DFT results

We ran DFT-LDA on substitutional Ni on the vanadium site in spinel Mg2VO4 (1 out of 4) and found that its density of states N(E) averaged over approximately EF ± 0.4 eV is 0.675 states/eV per atom, its M_tot per cell is 0.043 Bohr magnetons, its largest single-site spin moment (m_max) is 0.066 Bohr magnetons and its spin polarization near EF is 9.77 %.
When Nb6CoRh (No. 200) is calculated with WC, the density of states N(E) averaged over approximately EF ± 0.4 eV is 0.982 states/eV per atom and the ΔE_mix vs. Pm-3n Nb3Rh and Pm-3n Nb3Co is 4.152 meV per atom.
When Ca2Pt4AuSn3 (No. 115) is calculated with optB88-vdW, the density of states N(E) averaged over approximately EF ± 0.4 eV is 0.439 states/eV per atom.
When substitutional Rh on the Ti site in TiCoSi (No. 157) (1 out of 9) is calculated with r²SCAN+SOC, the density of states N(E) averaged over approximately EF ± 0.4 eV is 0.636 states/eV per atom.